Computed values

| compound | symmetry | functional | result |
|---|---|---|---|
| Ba2CuIr3O12 | P-1 | r2SCAN+U | N_5d(E_F) of Ba in states/(eV·Ba atom) 0.053; N_3d(E_F) of Cu in states/(eV·Cu atom) 0.10; N_5d(E_F) of Ir in states/(eV·Ir atom) 0.80; N_2p(E_F) of O in states/(eV·O atom) 0.23 |
| tetragonal Y2MnPt3Ga4 | P-4m2, tetragonal | r²SCAN | avg. Bader charge (Y) 1.82 e; avg. Bader charge (Mn) 0.52 e; avg. Bader charge (Pt) -1.63 e; avg. Bader charge (Ga) 0.18 e |
| triclinic C9H18Cl4N3O2P3 | P-1, triclinic | r2SCAN+rVV10 | E_above_hull 165 meV per atom; cohesive energy 4.19 eV atom⁻¹; ρ 1.67 g/cm3 |
| BaFe2Al3 | Cmcm | r²SCAN | Fe–Al nearest-neighbor distance 2.55 Å; Ba–Al nearest-neighbor distance 3.34 Å |
| BaCuAs2O7 | P21/c | r²SCAN | electron effective mass at 18° from the normal to the ab plane 40 mₑ |
| monoclinic Rb3K2TlI6 | C2/m, monoclinic | r2SCAN+rVV10 | average volume per atom 46 A^3/atom |
| monoclinic CaTeO3 | P21, monoclinic | r2SCAN with spin–orbit coupling | VB spin splitting 0.00 meV; spin splitting Δ_CB 4 meV |
| orthorhombic Ca3PdN | Pmma, orthorhombic | r²SCAN | average volume per atom 22 A^3/atom |